According to r²SCAN, Mg_Si at the C core of the 90° Shockley partial dislocation in silicon carbide [F4̄3m] (Burgers vector 1/6⟨112⟩, line along ⟨110⟩, glide plane (111), core structure: glide set, with the double-period reconstruction, one defect per 12.3 Å of line) has a shortest interatomic distance from Mg in the bulk crystal (charge state -1) of 2.06 angstrom, a Löwdin charge of Mg in the bulk, charge state -1 of 1.55 e and a m_Hirshfeld(Mg) in the bulk, q = -1 of 0.06 μ_B.

At the r²SCAN level, Mg on Al's site at the Al core of the 30° Shockley partial in AlP [F-43m] (Burgers vector 1/6⟨112⟩, line along ⟨110⟩, glide plane (111), core structure: glide set, with its core atoms paired along the line, one defect per 15.5 Å of line) shows a shortest interatomic distance from Mg in the bulk crystal (charge state -1) of 2.48 angstrom and a Löwdin charge of Mg in the bulk, charge state -1 of 1.45 e.